First-principles data

Calculations on GaCr8Te16 (R-3m) with r2SCAN+rVV10 yield a ΔE$_f$ of -0.36 eV/atom.
With r2SCAN, we obtain for SrPd2As2 (P4/nmm) a ΔE$_f$ of -0.83 eV/atom.
Experimentally, F3 La1 (P-3c1) has a formation enthalpy of -1700 kJ/mol, or -4.405 eV/atom. Calculations on orthorhombic F3 La1 (Pnma, orthorhombic) with r2SCAN yield a ΔE$_f$ of -4.51 eV/atom.
With r2SCAN, we obtain for cubic In1 La1 Pt4 (F$\bar{4}$3m, cubic) a ΔE$_f$ of -0.90 eV/atom.
With r2SCAN, we obtain for rhombohedral Ni4 O8 V1 (R3m, rhombohedral) a ΔE$_f$ of -1.32 eV/atom.
With r2SCAN+rVV10, we obtain for tetragonal Ba4 Bi1 Pt2 (I$\bar{4}$2d, tetragonal) a ΔE$_f$ of -0.85 eV/atom.
Calculations on Co5Si (Pmmn) with r2SCAN yield a ΔE$_f$ of -0.09 eV/atom.
With r2SCAN+rVV10, we obtain for trigonal Ra1 S4 Se3 (P3, trigonal) a ΔE$_f$ of -0.55 eV/atom.